{"formula": "SiO2(101) (α-cristobalite, 4.9 single silanols/nm²)", "case": "band of the O-H stretch of weakly hydrogen-bonded OH bonded to Si (the higher in wavenumber of 2 such; one mode per cell) at the reacting site before the step Hf-O-H* + TiCl4 → Hf-O-TiCl3* + HCl (earlier: HfCl4 binds at O-H and loses Cl as HCl, then H2O replaces the grafted group's Cl with OH, releasing HCl (three times)), lateral cell size 1.6 nm²", "xc": "PBEsol", "remark": "not checked against measurements; rough, from few k-points", "in-plane IR intensity per cell (x + y) [km/mol]": 340}